r2SCAN predicts that tetragonal Mg₃Ag₇Hg₂ (P4/mmm, #123) has a ΔEf of -0.09 eV atom⁻¹.
r2SCAN predicts that hexagonal Ag₃Ga (P-6m2, #187) has a crystallographic density Dx of 9.59 g cm⁻³, an energy relative to competing phases of 23 meV atom⁻¹, a cohesive energy of 2.85 eV atom⁻¹ and a N(EF) of 0.23 per eV per atom.
r2SCAN gives the (110) tetragonal NaCaYCdF₈ surface (I-4m2, #119) a specific surface energy of 0.62 J m⁻².
r2SCAN+rVV10 gives monoclinic Ba₂Bi₂O₅ (P2₁/c, #14) a bulk modulus of 56 GPa.
r2SCAN gives tetragonal CaIr₂Ge₂ (I4/mmm, #139) a crystallographic density Dx of 10.56 g cm⁻³, an energy relative to competing phases of -99 meV atom⁻¹, a cohesive energy of 5.55 eV atom⁻¹ and a N(EF) of 0.25 per eV per atom.
HSE06 predicts that rhombohedral BiScTe₃ (R3m, #160) has a calculated minimum direct band gap of 1.44 eV.
HSE06 gives cubic TiV₂O₄ (Fd-3m, #227) a ΔEf of -2.85 eV atom⁻¹.
HSE06 predicts that trigonal SrBPO₅ (P3₁21, #152) has a total magnetic moment per atom of 0.00 Bohr magnetons per atom.
r2SCAN predicts that monoclinic Zr₄Co₂In₄Sn (P2/m, #10) has an average volume per atom of 20.3 Å^3/atom.
r2SCAN predicts that ferroelectric BaAl₂O₄ has a bulk modulus of 92 GPa.
r2SCAN gives the (011) orthorhombic Sc₂TeSe₂ surface (Immm, #71) a specific surface energy of 0.32 J m⁻².
r2SCAN+U+V (U and V by linear response) gives monoclinic Li₂CrF₆ (P2₁/c, #14) (element: Cr) a r2SCAN+U+V max. site moment of 1.64 μ_B.
r2SCAN predicts that Sc4C3 (I-43d) has an average volume per atom of 13.3 Å^3/atom.
r2SCAN gives La6TcO12 (R-3) a crystallographic density Dx of 6.15 g cm⁻³, an energy relative to competing phases of 6 meV atom⁻¹ and a cohesive energy of 6.64 eV atom⁻¹.
r2SCAN predicts that cubic Sc₃CdN (Pm-3m, #221) has a total magnetic moment per atom of 0.00 Bohr magnetons per atom.
r2SCAN gives tetragonal NaAlTe₂ (I4/mcm, #140) an average volume per atom of 29.4 Å^3/atom.